Calculated properties

- In2STe2 (space group Cm), neutral vacancy on the sulfur sublattice (V_S), cell size N_atoms = 35: DFT (LDA) calculated largest energy gap near the Fermi level 1.204 eV, calculated E_gap (HOMO-LUMO) 1.204 eV
- Pb7S6Se (space group R-3), neutral S-on-Pb antisite (next to 5 S and 1 Se), 28-atom cell: vdW-DF3-opt2 calculated largest energy gap near the Fermi level 0.324 eV, calculated E_gap (HOMO-LUMO) 0.324 eV